{"formula": "ZrSnSe4", "sg": "P2/m", "xc": "vdW-DF-cx", "remark": "doubtful: it includes the strain energy of another functional's geometry", "formation energy [eV/atom]": -0.9}
{"formula": "β′-CuZn", "xc": "DFT (LDA)", "remark": "doubtful: it includes the strain energy of another functional's geometry", "formation energy [eV/atom]": -0.1, "observed": "formation enthalpy = -24.1 kJ/mol (ordered)"}